Calculated properties

When cubic ScTaAl₄ in F-43m is calculated with r²SCAN, the ε2 at 0.5 eV excluding the intraband (Drude) term is 37, the ε2 at 0.75 eV excluding the intraband (Drude) term is 39, the ε2 at 1 eV excluding the intraband (Drude) term is 36, the ε2 at 1.25 eV excluding the intraband (Drude) term is 31, the ε2 at 1.5 eV excluding the intraband (Drude) term is 32 and the ε2 at 2 eV excluding the intraband (Drude) term is 33.
We ran r²SCAN on orthorhombic LiSr₂AlSi₂ in Ibam and found that its number of electrons in occupied 3p states per Al atom is 2.1, its DOS-weighted average of E − EF over occupied Al 3p states is -4.34 eV, its number of electrons in occupied 3p states per Si atom is 3.9 and its DOS-weighted average of E − EF over occupied Si 3p states is -2.05 eV.
When monoclinic Cs₂MoCl₄F₂ in C2/m is calculated with r2SCAN+U+rVV10 shifted to the HSE06 gap, the theoretical energy difference ΔE (absorption onset minus band gap) is 1.48 eV, the E_onset (direct absorption, α = 10/μm) is 3.64 eV, the direct-transition absorption coefficient α(589 nm) is 0.043 per μm and the photovoltaic efficiency limit of a 0.5 μm film from direct optical transitions is 1.4 %.
When tetragonal Sr₂AgIn₈ in P4/mmm is calculated with r²SCAN, the ε2 at 0.5 eV excluding the intraband (Drude) term is 99, the ε2 at 0.75 eV excluding the intraband (Drude) term is 79, the ε2 at 1 eV excluding the intraband (Drude) term is 47, the ε2 at 1.25 eV excluding the intraband (Drude) term is 48, the ε2 at 1.5 eV excluding the intraband (Drude) term is 34 and the ε2 at 2 eV excluding the intraband (Drude) term is 16.
We ran r²SCAN on triclinic Sr₂P₂TeO₉ in P-1 and found that its mean Sr Bader volume is 17.0 Å^3, its mean P Bader volume is 2.8 Å^3, its mean Te Bader volume is 17.5 Å^3 and its mean O Bader volume is 15.2 Å^3.
We ran HSE06 on monoclinic Ag₃Cu₂PuO₆ in C2/m and found that its theoretical Eg is 2.30 eV.
We ran r²SCAN on rhombohedral Ba₃CdRuO₆ in R-3c and found that its EFG tensor eigenvalue Vzz for Ba is 10.5 ×10²¹ V/m², its Ba quadrupolar asymmetry parameter ηQ is 0.95, its absolute value of the nuclear quadrupole coupling constant of barium is 59.9 MHz, its highest pure quadrupole resonance frequency of barium is 34.2 MHz, its EFG tensor eigenvalue Vzz for Cd is -11.9 ×10²¹ V/m² and its Cd quadrupolar asymmetry parameter ηQ is 0.19.
When GaH2Cl3 in Cmcm is calculated with HSE06, the theoretical Eg is 4.63 eV.